1. Tl$_{3}$Cr$_{4}$O$_{12}$ in #146: r²SCAN+U (remark: the magnetic order is undecided) magnetic moment 0.16 μB/atom
2. LiMn$_{4}$O$_{5}$ in #3: r²SCAN+U magnetic moment 0.00 μB/atom
3. Ra$_{2}$PbTeO$_{6}$ in #148: DFT (r2SCAN) magnetic moment 0.00 μB/atom
4. YHfPO$_{2}$ in #156: DFT-PBE magnetic moment 0.00 μB/atom
5. CsFeCrTe3 in Cmcm: r²SCAN+rVV10 (remark: the magnetic order is undecided) magnetic moment 0.00 μB/atom
6. cadmium germanium nitride in #33: r²SCAN+D4 magnetic moment 0.00 μB/atom
7. FeScO$_{2}$(OH)$_{2}$ in #9: r²SCAN+U magnetic moment 0.00 μB/atom
8. KC$_{8}$Br in #47: DFT (r2SCAN) magnetic moment 0.00 μB/atom
9. Li3CuB2 in P3m1: DFT (r2SCAN) magnetic moment 0.00 μB/atom
10. tetragonal bismuth cobaltite: r²SCAN+U+rVV10 magnetic moment 0.00 μB/atom
11. NbGa2 in Cmcm: DFT (r2SCAN) magnetic moment 0.00 μB/atom
12. Na2CaSe2 in Ima2: r²SCAN+rVV10 magnetic moment 0.00 μB/atom
13. Ba$_{2}$InO$_{3}$Cl in #129: r²SCAN+rVV10 magnetic moment 0.00 μB/atom
14. LaBiOSe2 in P21/m: r²SCAN+rVV10 magnetic moment 0.00 μB/atom
15. BaNi$_{2}$F$_{6}$ in #225: DFT (r2SCAN) magnetic moment 0.00 μB/atom
16. RbW$_{3}$O$_{8}$ in #164: DFT (r2SCAN) magnetic moment 0.00 μB/atom
17. MgAlF$_{5}$ in #71: DFT (r2SCAN) magnetic moment 0.00 μB/atom
18. Li$_{2}$CuAs in #216: DFT (r2SCAN) magnetic moment 0.00 μB/atom
19. LiSr$_{2}$AlO$_{4}$ in #36: DFT (r2SCAN) magnetic moment 0.00 μB/atom
20. Na2TiSbO5F in Pc: DFT (r2SCAN) magnetic moment 0.00 μB/atom
21. Pb$_{2}$AuReO$_{6}$ in #2: DFT (r2SCAN) magnetic moment 0.00 μB/atom
22. Np$_{2}$Rh$_{2}$Sn in #127: DFT-PBE magnetic moment 0.00 μB/atom
23. TiNiAl in #63: DFT (r2SCAN) magnetic moment 0.00 μB/atom
24. Cs2Mn4F13 in P1: DFT-PBE magnetic moment 0.89 μB/atom